formula  case  theory  remark  result
tellurium-doped InP (F-43m) with a dopant concentration of 3.1×10²⁰ atoms/cm³ (1.56% of the phosphorus replaced)  periodic array of neutral dopants, at the undoped r2SCAN+rVV10 lattice, no spin-orbit coupling  r2SCAN  not checked against measurements; the sampled k-points may miss some valleys  Fermi level above the conduction band edge 0.812 eV
aluminum-doped P6₃mc ZnO with 1.39% substitution on the zinc sublattice (5.9×10²⁰ dopant atoms/cm³)  periodic array of neutral dopants, at the undoped r2SCAN lattice, no spin-orbit coupling  TASK on r²SCAN geometries  not checked against measurements  Fermi level above the conduction band edge (undoped host with as many electrons in rigid bands) 0.789 eV; density of states at the Fermi level (undoped host with as many electrons in rigid bands) 1.4e+21 per eV per cm³